First-principles data

1. bare Ta(110), ordered monolayer of the phosphonic acid C11H23O3P (R-PO(OH)2 → RPO3H* + ½ H2, R = undec-10-enyl), 4.35 molecules per nm², 1 per cell: r2SCAN+rVV10 on rev-vdW-DF2 geometries (remark: not checked against measurements) ΔE_rxn per molecule (vs uncoated surface + gas, negative if favourable) -4.09 eV, work function of the surface without the monolayer 5.01 eV
2. SiO₂ glass of ordinary density modelled by the bond-switching method, reaction Si-O + H2 → Si-H + H-O of one molecule with one Si-O bond, for cleavage of one 1.62 Å bond selected for a low transition-state energy, where the attacked Si has 4 O neighbors and the departing O has 2 Si neighbors, with an Si–O–Si angle of 122°: r2SCAN+rVV10 (remark: the glass is a bond-switching model) zero-point vibrational energy correction for the pre-reactive complex with respect to the separated molecule and glass 0.07 eV
3. reaction cyclo[CH(SiI₂)CHCHCHCH]* → cyclo[CH(SiI)CHCHCHCH]* + I* on Si-terminated hexagonal MoSi₂(10-11): rev-vdW-DF2 (remark: the saddle has no imaginary mode on a rigid slab; the barrier may be too low, as DFT didn't follow the whole path) d(I–Si) at the transition state for the bond being cleaved 3.29 Å, q_Bader(ads) at the TS -1.27 e, E_ZPE(TS) − E_ZPE(IS) -0.01 eV
4. the second transition state in the aqueous cleavage of the Si-O bond of Si(OSiH3)(OH)2-OSiH3 (a cluster model of SiO2) by H3PO4, 1 further explicit water, etchant at 1 mol/L, associative path; at this point: H transfer: ωB97M-V/SMD//B3LYP-D4 Wiberg bond order between the central Si and the leaving O 0.45, partial charge on the central Si from IAO population analysis 1.87 e, net atomic charge of the leaving O from IAO population analysis -0.93 e